HSE06 on r²SCAN geometries predicts that Cu on In's site at the P core of the perfect 60° dislocation in InP [F-43m] (Burgers vector 1/2⟨110⟩, line along ⟨110⟩, glide plane (111), core structure: glide set, with a 5/7 ring and a single period, one defect per 16.7 Å of line) (remark: the same calculation in r2SCAN missed its lab check in Si; the core shifts or is rebuilt, so it depends on the defects' spacing) has an E<sub>b</sub> to the dislocation (q = 0, E<sub>b</sub> > 0 attractive) of 2.03 eV.
r2SCAN gives Rh on Si's site at the Frank partial of vacancy type in Si [Fd-3m] (Burgers vector 1/3⟨111⟩, line along ⟨110⟩, fault plane (111), core structure: 5/7 ring, with every atom fourfold, one defect per 15.4 Å of line) (remark: this method missed its lab check) a segregation energy to the dislocation with E<sub>F</sub> at VBM + 0.15 eV, sign chosen so that positive means attraction of 1.22 eV and a segregation energy to the dislocation with E<sub>F</sub> at VBM + 0.54 eV, sign chosen so that positive means attraction of 1.49 eV.
r2SCAN gives Mg on Zn's site at the perfect screw dislocation in zinc(II) sulfide (ZnS) [No. 216] (Burgers vector 1/2⟨110⟩, line along ⟨110⟩, core structure: shuffle set, in the middle of a six-membered ring, one defect per 15.2 Å of line) (remark: this method missed its lab check in Si) an E<sub>b</sub> to the dislocation (q = 0, E<sub>b</sub> > 0 attractive) of 0.32 eV.
HSE06 on r²SCAN geometries gives B on Si's site at the C core of the Lomer edge dislocation in SiC [F-43m] (Burgers vector 1/2⟨110⟩, line along ⟨110⟩, glide plane (001), core structure: 5/7 ring, one defect per 12.3 Å of line) (remark: the same calculation in r2SCAN missed its lab check in Si; the crystal between the cell's cores is strongly sheared) a segregation energy from the bulk (charge state -1) to the dislocation core (charge state 0), Fermi level at mid-gap, sign chosen so that positive means attraction of 1.11 eV, an E<sub>b</sub> to the dislocation (q = +1, E<sub>b</sub> > 0 attractive) of 2.92 eV, an E<sub>b</sub> to the dislocation (q = 0, E<sub>b</sub> > 0 attractive) of 1.83 eV and an E<sub>b</sub> to the dislocation (q = -1, E<sub>b</sub> > 0 attractive) of 1.03 eV.
dielectric-dependent r²SCAN hybrid on r²SCAN geometries gives interstitial H at the Ga core of the 30° Shockley partial in GaP [F-43m] (Burgers vector 1/6⟨112⟩, line along ⟨110⟩, glide plane (111), core structure: glide set, with its core atoms paired along the line, one defect per 15.4 Å of line) (remark: the same calculation in r2SCAN missed its lab check in Si; includes the potential of a charged line, which depends on the cell) an E<sub>b</sub> to the dislocation (q = +1, E<sub>b</sub> > 0 attractive) of 1.69 eV.
dielectric-dependent r²SCAN hybrid on r²SCAN geometries predicts that interstitial Zn at the As core of the perfect 60° dislocation in gallium monoarsenide (GaAs) [No. 216] (Burgers vector 1/2⟨110⟩, line along ⟨110⟩, glide plane (111), core structure: glide set, with a 5/7 ring and a single period, one defect per 16.0 Å of line) (remark: the same calculation in r2SCAN missed its lab check in Si; the core shifts or is rebuilt, so it depends on the defects' spacing) has a segregation energy from the bulk (charge state +2) to the dislocation core (charge state 0), Fermi level at mid-gap, sign chosen so that positive means attraction of 2.15 eV.
RPBE on PBEsol geometries predicts that Ar on W's site at the ⟨100⟩ edge dislocation in wolfram (W) [No. 229] (Burgers vector ⟨100⟩, line along ⟨011⟩, glide plane (011), one defect per 8.9 Å of line) (remark: the same calculation in r2SCAN missed its lab check) has a defect–dislocation binding energy, positive for attraction of 4.06 eV.
dielectric-dependent r²SCAN hybrid on r²SCAN geometries gives Se on Ge's site at the perfect screw dislocation in germanium (Ge) [No. 227] (Burgers vector 1/2⟨110⟩, line along ⟨110⟩, core structure: glide set, reconstructed with a double period, one defect per 16.1 Å of line) (remark: the same calculation in r2SCAN missed its lab check in Si; the clean core has a lower form, which was corrected for; an electronic state is unsure) a defect–dislocation binding energy (>0 attractive), Fermi level 48% up the band gap, core charge 0, bulk charge +1 of 1.33 eV.
HSE06 on r²SCAN geometries gives the Al vacancy at the perfect basal screw dislocation in aluminium nitride (AlN) [No. 186] (Burgers vector 1/3⟨11-20⟩, line along ⟨11-20⟩, core structure: shuffle set, in the middle of a six-membered ring, one defect per 12.4 Å of line) (remark: the same calculation in r2SCAN missed its lab check in Si; the core shifts or is rebuilt, so it depends on the defects' spacing) a segregation energy to the dislocation with E<sub>F</sub> at VBM + 0.27 eV, sign chosen so that positive means attraction of 5.20 eV and a segregation energy to the dislocation with E<sub>F</sub> at VBM + 5.28 eV, sign chosen so that positive means attraction of 2.22 eV.
HSE06 on r²SCAN geometries gives P on B's site at the As core of the 90° Shockley partial in BAs [F-43m] (Burgers vector 1/6⟨112⟩, line along ⟨110⟩, glide plane (111), core structure: glide set, with the double-period reconstruction, one defect per 13.5 Å of line) (remark: the same calculation in r2SCAN missed its lab check in Si; the core shifts or is rebuilt, so it depends on the defects' spacing; includes the potential of a charged line, which depends on the cell; an electronic state is unsure) a defect–dislocation binding energy (>0 attractive), Fermi level 46% up the band gap, core charge -2, bulk charge +2 of 2.68 eV.
r2SCAN gives Y on Ga's site at the threading screw (c-type) dislocation in GaN [P63mc] (Burgers vector [0001], line along [0001], lowest core structure found, one defect per 10.4 Å of line) (remark: this method missed its lab check in Si) a segregation energy to the dislocation with E<sub>F</sub> at VBM + 1.02 eV, sign chosen so that positive means attraction of 1.56 eV and a segregation energy to the dislocation with E<sub>F</sub> at VBM + 2.25 eV, sign chosen so that positive means attraction of 1.56 eV.
HSE06 on r²SCAN geometries gives Cd on Zn's site at the threading edge (a-type) dislocation in zinc monoxide (ZnO) [No. 186] (Burgers vector 1/3⟨11-20⟩, line along [0001], glide plane (1-100), core structure: 8 ring, one defect per 10.4 Å of line) (remark: the same calculation in r2SCAN missed its lab check in Si) an E<sub>b</sub> to the dislocation (q = 0, E<sub>b</sub> > 0 attractive) of 0.89 eV.
r2SCAN predicts that Te on Sb's site at the Sb core of the 30° Shockley partial in gallium(III) antimonide (GaSb) [No. 216] (Burgers vector 1/6⟨112⟩, line along ⟨110⟩, glide plane (111), core structure: glide set, with its core atoms paired along the line, one defect per 17.3 Å of line) (remark: this method missed its lab check in Si; includes the potential of a charged line, which depends on the cell) has a segregation energy from the bulk (charge state +1) to the dislocation core (charge state -1), Fermi level at mid-gap, sign chosen so that positive means attraction of 0.42 eV and an E<sub>b</sub> to the dislocation (q = +1, E<sub>b</sub> > 0 attractive) of -0.02 eV.
HSE06 on r²SCAN geometries gives Ge on P's site at the B core of the 30° Shockley partial in BP [F-43m] (Burgers vector 1/6⟨112⟩, line along ⟨110⟩, glide plane (111), core structure: glide set, with its core atoms paired along the line, one defect per 12.8 Å of line) (remark: the same calculation in r2SCAN missed its lab check in Si; includes the potential of a charged line, which depends on the cell) a segregation energy to the dislocation with E<sub>F</sub> at VBM + 0.16 eV, sign chosen so that positive means attraction of 0.60 eV and a segregation energy to the dislocation with E<sub>F</sub> at VBM + 1.69 eV, sign chosen so that positive means attraction of 0.16 eV.